La2CoAgN (P4/mmm) | r2SCAN | bulk modulus: 91 GPa